compound  symmetry  system  lab value  theory  result
tetragonal scheelite bismuth vanadate  I41/a  substitutional Zn impurity at the Bi site, Zn doping level: 25%  -  r2SCAN+D3(BJ)-ATM+SOC  calculated widest gap near the Fermi level 2.115 eV; calculated gap between filled and empty levels 0.000 eV
cubic zirconium vanadate  Pa-3  substitutional Ti impurity at the vanadium site, 1 out of 8  undoped ZrV2O7 (Pa-3): optical gap 2.05 eV (ceramic, 298 K, UV-vis absorption)  DFT-HSE06  calculated widest gap near the Fermi level 2.853 eV; net spin moment of the cell 1 μB; largest spin moment on one atom 0.274 μB
PdAg2O2  C2/m  neutral O vacancy, periodic cell with 35 atoms  -  DFT-HSE06  calculated widest gap near the Fermi level 1.346 eV; calculated gap between filled and empty levels 1.346 eV
CaCsSbCl6  P312  -  -  DD-RSH-CAM  calculated widest gap near the Fermi level 6.174 eV; calculated gap between filled and empty levels 6.174 eV